{"compound": "Ba₂InHfO₆", "space_group": "#225", "method": "DFT (r2SCAN)", "mean Bader charge (Ba) [e]": 1.59, "mean Bader charge (In) [e]": 1.98, "mean Bader charge (Hf) [e]": 2.65, "mean Bader charge (O) [e]": -1.30}
{"compound": "SrCuAl", "space_group": "#12", "method": "DFT (r2SCAN)", "unscreened plasma energy of free electrons [eV]": 3.71, "least unscreened plasma energy over polarisations [eV]": 2.69, "lowest plasmon [eV]": 11.06, "plasmonic quality −ε1/ε2 at 633 nm": 0.56, "sunlight absorbed by an opaque piece [%]": 39, "daylight through a 10 nm film [%]": 37}
{"compound": "Ba₂Pt₃AgGa₄", "space_group": "#115", "method": "DFT (r2SCAN)", "interband ε2 (3 eV)": 7.5, "interband ε2 (5 eV)": 5.5}
{"compound": "LuCuGa₂", "space_group": "#63", "method": "DFT (r2SCAN)", "nearest neighbours (Cu–Ga) [Å]": 2.56, "nearest neighbours (Lu–Cu) [Å]": 2.86}